Simulation summary

| Crystal | Symmetry | Theory | Volume [A^3/atom] |
|---|---|---|---|
| monoclinic Bi1 O12 Sm1 V2 W2 | No. 4 | r2SCAN+U | 12.1 |
| monoclinic Ag1 Au1 K2 S2 | No. 12 | r2SCANh | 33.4 |
| tetragonal Al3 H1 Li1 | No. 129 | r²SCAN | 13.5 |
| cubic H3 Hf1 | No. 223 | r²SCAN | 6.8 |